Task: estimate the PBEsol on r2SCAN+rVV10 geometries result for rutile TiO$_2$ with 2 Ti replaced by Sc and 1 oxygen vacancy in a supercell of 8 formula units (most stable of the arrangements considered, (001) epilayer, 0% equibiaxial strain, symmetry Imm2, ideal rutile lattice directions, a no longer than b) (remark: this method missed its lab check).
Answer: high-frequency dielectric constant along a 5.77, ε$_∞$ along b 5.77 and cc component of the high-frequency dielectric tensor ε$_∞$ 6.44

Task: estimate the HSE06 on r2SCAN geometries result for an O atom (bonded to 3 In; 2.77 Å from the defect) at an O vacancy holding one H (charge +1; as H on metal; the missing O was bonded to 2 In, 1 Ga and 1 Zn; nearest metals Ga at 1.9 Å, In at 2.4 Å, In at 2.5 Å, Zn at 2.6 Å and In at 3.4 Å) in a-In–Ga–Zn–O with cation ratio In:Ga:Zn = 3:1:1 (remark: such values missed their lab check; a learned potential made the glass).
Answer: ¹⁷O quadrupolar coupling constant C_Q 5.21 MHz